formula & space group & system & functional & mean distance to the closest neighbouring atom [Å] & thickness excluding van der Waals radii [Å] & average spacing between neighboring layers [Å] \\
\hline
ZnIn2S4 & P63mc & sheet, 2 layers & r²SCAN+D3(BJ) & 2.420 & 21.85 & 12.42 \\